DFT results

With ensemble Monte Carlo (on r2SCAN's valleys corrected by HSE06, with an input set by hand), we obtain for Cu2MgSiSe3S [Cm, No. 8] (bands: hse06, direction: fastest, kelvin: 300, field: 100, length: 50, height: 1.2) (remark: with an input chosen by hand) a maximum electron drift velocity of 1.67 10⁷ cm/s, an E-field to attain 90% of max. electron velocity of 32 kV/cm, a field strength at which the electron drift velocity v_d peaks of 46 kV/cm, an electron velocity roll-off from the peak field E_p to 2E_p of 26 %, an electron drift velocity under an applied field of 100 kV/cm of 1.16 10⁷ cm/s and an average energy per electron in an electric field of 100 kV/cm of 0.757 eV.
With ensemble Monte Carlo (on r2SCAN's valleys corrected by HSE06), we obtain for YAlSe3 [Cmcm, No. 63] (bands: hse06, direction: fastest, kelvin: 300, field: 100, length: 50) a maximum electron drift velocity of 1.16 10⁷ cm/s, an E-field to attain 90% of max. electron velocity of 100 kV/cm, a field strength at which the electron drift velocity v_d peaks of 150 kV/cm, an electron velocity roll-off from the peak field E_p to 2E_p of 26 %, an electron drift velocity under an applied field of 100 kV/cm of 1.04 10⁷ cm/s and an average energy per electron in an electric field of 100 kV/cm of 0.098 eV.
Calculations on SrGeO3 [Pm-3m] (bands: hse06, direction: fastest, kelvin: 300, field: 300, length: 50, alpha: 0.26) with ensemble Monte Carlo (on r2SCAN's valleys corrected by HSE06, with an input set by hand) (remark: with an input chosen by hand, with imaginary phonons left out, still rising where the simulation ends) yield a maximum electron drift velocity of 3.07 10⁷ cm/s.
Calculations on KCuZrSe3 [Cmcm, No. 63] with ensemble Monte Carlo (on r2SCAN's valleys corrected by HSE06) (remark: with imaginary phonons left out, with couplings borrowed from higher states, still rising where the simulation ends) yield a maximum electron drift velocity of 0.61 10⁷ cm/s.
With ensemble Monte Carlo (on r2SCAN's valleys corrected by HSE06), we obtain for brannerite-type ZnV2O6 (remark: with couplings borrowed from higher states, still rising where the simulation ends) a maximum electron drift velocity of 0.68 10⁷ cm/s.
Calculations on In2Si2O7 [C2/m] with ensemble Monte Carlo (on r2SCAN's valleys corrected by HSE06) yield a maximum electron drift velocity of 2.25 10⁷ cm/s, an E-field to attain 90% of max. electron velocity of 550 kV/cm, a Monte Carlo electron mobility along the field of 100 cm²/Vs, an average energy per electron in an electric field of 300 kV/cm of 0.090 eV, a mean electron velocity over the first 50 nm of travel (E = 300 kV/cm) of 1.40 10⁷ cm/s and an electron drift velocity under an applied field of 300 kV/cm of 1.45 10⁷ cm/s.
Calculations on Ca2Sn3O8 [C2/m] with ensemble Monte Carlo (on r2SCAN's valleys corrected by HSE06) yield a maximum electron drift velocity of 2.24 10⁷ cm/s, an E-field to attain 90% of max. electron velocity of 410 kV/cm, a Monte Carlo electron mobility along the field of 180 cm²/Vs, an average energy per electron in an electric field of 300 kV/cm of 0.101 eV, a mean electron velocity over the first 50 nm of travel (E = 300 kV/cm) of 1.62 10⁷ cm/s and an electron drift velocity under an applied field of 300 kV/cm of 1.67 10⁷ cm/s.
Calculations on SrCa3O4 [Pm-3m, No. 221] with ensemble Monte Carlo (on r2SCAN's valleys corrected by HSE06) (remark: still rising where the simulation ends) yield a maximum electron drift velocity of 1.55 10⁷ cm/s.
With ensemble Monte Carlo (on r2SCAN's valleys corrected by HSE06), we obtain for cubic BAs [F-43m, No. 216] (bands: hse06, direction: fastest, kelvin: 300, field: 100, length: 50) (remark: with couplings borrowed from higher states) a maximum electron drift velocity of 1.02 10⁷ cm/s, an E-field to attain 90% of max. electron velocity of 33 kV/cm, an electron velocity roll-off from the peak field E_p to 2E_p of 4 %, an electron drift velocity under an applied field of 100 kV/cm of 1.01 10⁷ cm/s, an average energy per electron in an electric field of 100 kV/cm of 0.313 eV and a mean electron velocity over the first 50 nm of travel (E = 100 kV/cm) of 1.43 10⁷ cm/s.
Calculations on MgGeP2 [I-42d] (bands: hse06, direction: fastest, kelvin: 300, field: 100, length: 50, screening: 0.0169) with ensemble Monte Carlo (on r2SCAN's valleys corrected by HSE06, with an input set by hand) (remark: with an input chosen by hand) yield a maximum electron drift velocity of 0.81 10⁷ cm/s, an E-field to attain 90% of max. electron velocity of 52 kV/cm, an electron velocity roll-off from the peak field E_p to 2E_p of 14 %, an electron drift velocity under an applied field of 100 kV/cm of 0.80 10⁷ cm/s, an average energy per electron in an electric field of 100 kV/cm of 0.155 eV and a mean electron velocity over the first 50 nm of travel (E = 100 kV/cm) of 0.90 10⁷ cm/s.
With Monte Carlo on r2SCAN's valleys, we obtain for Li2ThN2 [P-3m1, No. 164] (bands: r2scan, direction: fastest, kelvin: 300, field: 100, length: 50) a maximum electron drift velocity of 0.77 10⁷ cm/s, an E-field to attain 90% of max. electron velocity of 770 kV/cm, an electron drift velocity under an applied field of 100 kV/cm of 0.25 10⁷ cm/s, an average energy per electron in an electric field of 100 kV/cm of 0.044 eV, a mean electron velocity over the first 50 nm of travel (E = 100 kV/cm) of 0.24 10⁷ cm/s and a Monte Carlo electron mobility along the field of 30 cm²/Vs.
With ensemble Monte Carlo (on r2SCAN's valleys corrected by HSE06), we obtain for BaGa2GeS6 [P1] a maximum electron drift velocity of 0.60 10⁷ cm/s, an E-field to attain 90% of max. electron velocity of 420 kV/cm, a Monte Carlo electron mobility along the field of 25 cm²/Vs, an average energy per electron in an electric field of 100 kV/cm of 0.051 eV, a mean electron velocity over the first 50 nm of travel (E = 100 kV/cm) of 0.222 10⁷ cm/s and an electron drift velocity under an applied field of 100 kV/cm of 0.23 10⁷ cm/s.
Calculations on Ag2GeSeS2 [Cc, No. 9] (bands: hse06, direction: fastest, kelvin: 300, field: 100, length: 50) with ensemble Monte Carlo (on r2SCAN's valleys corrected by HSE06) yield a maximum electron drift velocity of 1.469 10⁷ cm/s, an E-field to attain 90% of max. electron velocity of 19 kV/cm, a field strength at which the electron drift velocity v_d peaks of 28 kV/cm, an electron velocity roll-off from the peak field E_p to 2E_p of 25 %, an electron drift velocity under an applied field of 100 kV/cm of 0.77 10⁷ cm/s and an average energy per electron in an electric field of 100 kV/cm of 0.560 eV.
Calculations on ZnIn2SnP4 [I-4] (bands: hse06, direction: fastest, kelvin: 300, field: 100, length: 50) with ensemble Monte Carlo (on r2SCAN's valleys corrected by HSE06) yield a maximum electron drift velocity of 2.02 10⁷ cm/s, an E-field to attain 90% of max. electron velocity of 7.3 kV/cm, an electron velocity roll-off from the peak field E_p to 2E_p of 17 %, an electron drift velocity under an applied field of 100 kV/cm of 0.92 10⁷ cm/s, an average energy per electron in an electric field of 100 kV/cm of 0.628 eV and a mean electron velocity over the first 50 nm of travel (E = 100 kV/cm) of 4.13 10⁷ cm/s.
With ensemble Monte Carlo (on r2SCAN's valleys corrected by HSE06), we obtain for Cu2BeGeS4 [I-4, No. 82] (bands: hse06, direction: fastest, kelvin: 300, field: 100, length: 50) a maximum electron drift velocity of 0.80 10⁷ cm/s, an E-field to attain 90% of max. electron velocity of 95 kV/cm, an electron velocity roll-off from the peak field E_p to 2E_p of 9 %, an electron drift velocity under an applied field of 100 kV/cm of 0.73 10⁷ cm/s, an average energy per electron in an electric field of 100 kV/cm of 0.079 eV and a mean electron velocity over the first 50 nm of travel (E = 100 kV/cm) of 0.72 10⁷ cm/s.
Calculations on In2SeS [P-6m2, No. 187] with ensemble Monte Carlo (on r2SCAN's valleys corrected by HSE06) yield a maximum electron drift velocity of 1.39 10⁷ cm/s, an E-field to attain 90% of max. electron velocity of 19 kV/cm, a Monte Carlo electron mobility along the field of 1000 cm²/Vs, an average energy per electron in an electric field of 20 kV/cm of 0.094 eV, a mean electron velocity over the first 50 nm of travel (E = 20 kV/cm) of 1.15 10⁷ cm/s and an electron drift velocity under an applied field of 20 kV/cm of 1.29 10⁷ cm/s.
Calculations on AlSbO3 [R-3] with ensemble Monte Carlo (on r2SCAN's valleys corrected by HSE06) (remark: with couplings borrowed from higher states, still rising where the simulation ends) yield a maximum electron drift velocity of 1.088 10⁷ cm/s.
Calculations on pyrite-type ZnSe2 [Pa-3, No. 205] (bands: hse06, direction: fastest, kelvin: 300, field: 100, length: 50, deformation: 0.5) with ensemble Monte Carlo (on r2SCAN's valleys corrected by HSE06, with an input set by hand) (remark: with an input chosen by hand, with couplings borrowed from higher states) yield a maximum electron drift velocity of 0.54 10⁷ cm/s, an E-field to attain 90% of max. electron velocity of 82 kV/cm, an electron velocity roll-off from the peak field E_p to 2E_p of 10 %, an electron drift velocity under an applied field of 100 kV/cm of 0.52 10⁷ cm/s, an average energy per electron in an electric field of 100 kV/cm of 0.097 eV and a mean electron velocity over the first 50 nm of travel (E = 100 kV/cm) of 0.53 10⁷ cm/s.
Calculations on InSiS3 [P-31m, No. 162] (bands: hse06, direction: fastest, kelvin: 300, field: 100, length: 50, mass: 0.53, alpha: 0.16) with ensemble Monte Carlo (on r2SCAN's valleys corrected by HSE06, with an input set by hand) (remark: with an input chosen by hand) yield a maximum electron drift velocity of 0.842 10⁷ cm/s, an E-field to attain 90% of max. electron velocity of 160 kV/cm, an electron velocity roll-off from the peak field E_p to 2E_p of 15 %, an electron drift velocity under an applied field of 100 kV/cm of 0.52 10⁷ cm/s, an average energy per electron in an electric field of 100 kV/cm of 0.058 eV and a mean electron velocity over the first 50 nm of travel (E = 100 kV/cm) of 0.50 10⁷ cm/s.
With ensemble Monte Carlo (on r2SCAN's valleys corrected by HSE06, with an input set by hand), we obtain for defect chalcopyrite ZnAl2Se4 (bands: hse06, direction: fastest, kelvin: 300, field: 100, length: 50, height: 0.4) (remark: with an input chosen by hand) a maximum electron drift velocity of 1.60 10⁷ cm/s, an E-field to attain 90% of max. electron velocity of 45 kV/cm, a field strength at which the electron drift velocity v_d peaks of 64 kV/cm, an electron velocity roll-off from the peak field E_p to 2E_p of 21 %, an electron drift velocity under an applied field of 100 kV/cm of 1.41 10⁷ cm/s and an average energy per electron in an electric field of 100 kV/cm of 0.351 eV.
Calculations on ZnGa2GeN4 [Pmn21, No. 31] (bands: hse06, direction: fastest, kelvin: 300, field: 100, length: 50) with ensemble Monte Carlo (on r2SCAN's valleys corrected by HSE06) yield a maximum electron drift velocity of 3.14 10⁷ cm/s, an E-field to attain 90% of max. electron velocity of 130 kV/cm, a field strength at which the electron drift velocity v_d peaks of 190 kV/cm, an electron velocity roll-off from the peak field E_p to 2E_p of 35 %, an electron drift velocity under an applied field of 100 kV/cm of 2.49 10⁷ cm/s and an average energy per electron in an electric field of 100 kV/cm of 0.117 eV.
Calculations on Mg2ZnO3 [P-3m1, No. 164] with ensemble Monte Carlo (on r2SCAN's valleys corrected by HSE06) yield a maximum electron drift velocity of 2.39 10⁷ cm/s, an E-field to attain 90% of max. electron velocity of 520 kV/cm, a Monte Carlo electron mobility along the field of 220 cm²/Vs, an average energy per electron in an electric field of 300 kV/cm of 0.084 eV, a mean electron velocity over the first 50 nm of travel (E = 300 kV/cm) of 1.60 10⁷ cm/s and an electron drift velocity under an applied field of 300 kV/cm of 1.65 10⁷ cm/s.
With ensemble Monte Carlo (on r2SCAN's valleys corrected by HSE06), we obtain for AgCdAlTe3 [C2221, No. 20] (bands: hse06, direction: fastest, kelvin: 300, field: 20, length: 50) a maximum electron drift velocity of 1.50 10⁷ cm/s, an E-field to attain 90% of max. electron velocity of 12 kV/cm, a field strength at which the electron drift velocity v_d peaks of 16 kV/cm, an electron velocity roll-off from the peak field E_p to 2E_p of 36 %, an electron drift velocity under an applied field of 20 kV/cm of 1.383 10⁷ cm/s and an average energy per electron in an electric field of 20 kV/cm of 0.363 eV.
Calculations on CuSc5S8 [F-43m, No. 216] with ensemble Monte Carlo (on r2SCAN's valleys corrected by HSE06) yield a maximum electron drift velocity of 0.945 10⁷ cm/s, an E-field to attain 90% of max. electron velocity of 180 kV/cm, a Monte Carlo electron mobility along the field of 110 cm²/Vs, an average energy per electron in an electric field of 100 kV/cm of 0.063 eV, a mean electron velocity over the first 50 nm of travel (E = 100 kV/cm) of 0.63 10⁷ cm/s and an electron drift velocity under an applied field of 100 kV/cm of 0.65 10⁷ cm/s.
With ensemble Monte Carlo (on r2SCAN's valleys corrected by HSE06), we obtain for AlSiO3 [P-31m] (remark: still rising where the simulation ends) a maximum electron drift velocity of 1.06 10⁷ cm/s.
Calculations on BaZn2O3 [Immm, No. 71] with ensemble Monte Carlo (on r2SCAN's valleys corrected by HSE06) yield a maximum electron drift velocity of 1.96 10⁷ cm/s, an E-field to attain 90% of max. electron velocity of 330 kV/cm, a Monte Carlo electron mobility along the field of 120 cm²/Vs, an average energy per electron in an electric field of 100 kV/cm of 0.050 eV, a mean electron velocity over the first 50 nm of travel (E = 100 kV/cm) of 0.81 10⁷ cm/s and an electron drift velocity under an applied field of 100 kV/cm of 0.84 10⁷ cm/s.
With ensemble Monte Carlo (on r2SCAN's valleys corrected by HSE06, with an input set by hand), we obtain for Zn3BeS4 [I-42m, No. 121] (bands: hse06, direction: fastest, kelvin: 300, field: 100, length: 50, height: 1.0) (remark: with an input chosen by hand) a maximum electron drift velocity of 1.90 10⁷ cm/s, an E-field to attain 90% of max. electron velocity of 77 kV/cm, a field strength at which the electron drift velocity v_d peaks of 100 kV/cm, an electron velocity roll-off from the peak field E_p to 2E_p of 28 %, an electron drift velocity under an applied field of 100 kV/cm of 1.90 10⁷ cm/s and an average energy per electron in an electric field of 100 kV/cm of 0.382 eV.
Calculations on RhSbAs [P21/c, No. 14] (bands: r2scan, direction: fastest, kelvin: 300, field: 100, length: 50) with Monte Carlo on r2SCAN's valleys yield a maximum electron drift velocity of 0.70 10⁷ cm/s, an E-field to attain 90% of max. electron velocity of 21 kV/cm, an electron velocity roll-off from the peak field E_p to 2E_p of 12 %, an electron drift velocity under an applied field of 100 kV/cm of 0.58 10⁷ cm/s, an average energy per electron in an electric field of 100 kV/cm of 0.228 eV and a mean electron velocity over the first 50 nm of travel (E = 100 kV/cm) of 0.83 10⁷ cm/s.
Calculations on Sr3GaN3 [P63/m, No. 176] (bands: hse06, direction: fastest, kelvin: 300, field: 300, length: 50, alpha: 2.28) with ensemble Monte Carlo (on r2SCAN's valleys corrected by HSE06, with an input set by hand) (remark: with an input chosen by hand) yield a maximum electron drift velocity of 1.89 10⁷ cm/s, an E-field to attain 90% of max. electron velocity of 120 kV/cm, a field strength at which the electron drift velocity v_d peaks of 190 kV/cm, an electron velocity roll-off from the peak field E_p to 2E_p of 23 %, an electron drift velocity under an applied field of 300 kV/cm of 1.70 10⁷ cm/s and an average energy per electron in an electric field of 300 kV/cm of 0.490 eV.
With ensemble Monte Carlo (on r2SCAN's valleys corrected by HSE06), we obtain for LuAuO2 [R-3m, No. 166] a maximum electron drift velocity of 0.37 10⁷ cm/s, an E-field to attain 90% of max. electron velocity of 1500 kV/cm, a Monte Carlo electron mobility along the field of 5 cm²/Vs, an average energy per electron in an electric field of 300 kV/cm of 0.049 eV and a mean electron velocity over the first 50 nm of travel (E = 300 kV/cm) of 0.12 10⁷ cm/s.
Calculations on HfSnO4 [P2/c, No. 13] (bands: hse06, direction: fastest, kelvin: 300, field: 300, length: 50) with ensemble Monte Carlo (on r2SCAN's valleys corrected by HSE06) yield a maximum electron drift velocity of 1.70 10⁷ cm/s, an E-field to attain 90% of max. electron velocity of 430 kV/cm, an electron velocity roll-off from the peak field E_p to 2E_p of 14 %, an electron drift velocity under an applied field of 300 kV/cm of 1.38 10⁷ cm/s, an average energy per electron in an electric field of 300 kV/cm of 0.083 eV and a mean electron velocity over the first 50 nm of travel (E = 300 kV/cm) of 1.35 10⁷ cm/s.
With ensemble Monte Carlo (on r2SCAN's valleys corrected by HSE06), we obtain for Cu2CdSiSe4 [P-42m] a maximum electron drift velocity of 1.09 10⁷ cm/s, an E-field to attain 90% of max. electron velocity of 29 kV/cm, a Monte Carlo electron mobility along the field of 470 cm²/Vs and a mean electron velocity over the first 50 nm of travel (E = 100 kV/cm) of 1.83 10⁷ cm/s.